DFT results

1. Ta3WAs4 (Cm): MACE-MPA-0 (machine-learned potential) bulk modulus 180 GPa